First-principles data

orthorhombic As1 Ca1 I1 Zn1 (No. 25) by PBEsol => volume 33.9 Å³/atom